Q: What does LAK on r2SCAN geometries give for an O atom (bonded to 1 In and 2 Ga; 2.90 Å from the defect) at interstitial H (charge +1; as a hydroxyl; nearest metals Ga at 2.4 Å, Ga at 2.5 Å, Ga at 2.5 Å, Ga at 2.6 Å and Zn at 2.8 Å) in amorphous InGaZnO4 of low density (5.24 g/cm³) (remark: such values missed their lab check; a learned potential made the glass)?
A: The electric quadrupole coupling constant C_Q of the O-17 nucleus is 4.39 MHz.